Computed values

When Zr2TiHfN4 (space group P3m1) is calculated with vdW-DF3-opt2, the V/N is 11.2 A^3/atom.

We ran LDA on Ba3HfSnPbO9 (space group P3m1) and found that its electron band mass is 0.25 m0.

When CaNb2Ir2 (space group I4/mmm) is calculated with r2SCAN-L, the theoretical bandgap is 0.00 eV.

When WMoIrCo (space group Pmmm) (on the lattice of WMoIrPt) is calculated with SevenNet-l3i5 (machine-learned potential), the lowest zone-center optical phonon frequency (negative if imaginary) is -61.92 cm-1.

We ran PBEsol on Zr2AuAs4 (space group P-4m2) and found that its V/N is 19.0 A^3/atom.

When Ca2AuBi (space group Fm-3m) (-2.25% biaxial strain in the (001) plane) is calculated with PET-OMat-S (machine-learned potential) (remark: without LO-TO splitting), the top zone-centre optical mode is 178 cm-1.

We ran MACE-MPA-0 (machine-learned potential) on Ba3SrZnAu (space group Pmm2) (remark: doubtful: the cell and its end members may not have kept one structure) and found that its mixing energy relative to Sr4ZnAu and Ba4ZnAu in the P4/mmm structure is 3.063 meV atom⁻¹.

We ran SevenNet-l3i5 (machine-learned potential) on ordered Sc0.5In0.5N (space group P-4m2) (+1.5% uniaxial strain along [001]) and found that its V/N is 15.3 A^3/atom.